## AlGa2AsN2 in C2221
DFT-PBEsol results
lowest ω_opt(Γ) (< 0 if imaginary): 111.0 cm^-1

## Zn4Y6CdMg in P4/mmm
DFT-r2SCAN results
lowest ω_opt(Γ) (< 0 if imaginary): 43.51 cm^-1

## Co2AgSi4 in R-3m
DFT-PBEsol results
lowest ω_opt(Γ) (< 0 if imaginary): 69.20 cm^-1

## CdCuTlS2 in P2/c
DFT-PBEsol results
lowest ω_opt(Γ) (< 0 if imaginary): 34.31 cm^-1

## AlGaPd2Sr in I-4m2
MACE-MPA-0 (machine-learned potential) results
lowest ω_opt(Γ) (< 0 if imaginary): 82.42 cm^-1

## Mn3CoFe4 in P4/mmm
PET-OMat-S (machine-learned potential) results
lowest ω_opt(Γ) (< 0 if imaginary): 87.16 cm^-1

## CuPt4Ti in F-43m
MACE-MPA-0 (machine-learned potential) results
lowest ω_opt(Γ) (< 0 if imaginary): -56.48 cm^-1

## PtRuW2 in P4/mmm
DFT-PBEsol results
lowest ω_opt(Γ) (< 0 if imaginary): 121.0 cm^-1

## Sn4PbSi3 in Amm2
GFN1-xTB (tight binding) results
lowest ω_opt(Γ) (< 0 if imaginary): -32.52 cm^-1

## Ba4Ge3O10 in I4/mmm
SevenNet-0 (machine-learned potential) results
lowest ω_opt(Γ) (< 0 if imaginary): 58.44 cm^-1

## LiKRbP in P63mc
DFT-PBEsol results
lowest ω_opt(Γ) (< 0 if imaginary): 30.10 cm^-1

## W3AlN4 in Fmm2
SevenNet-l3i5 (machine-learned potential) results
lowest ω_opt(Γ) (< 0 if imaginary): -164.2 cm^-1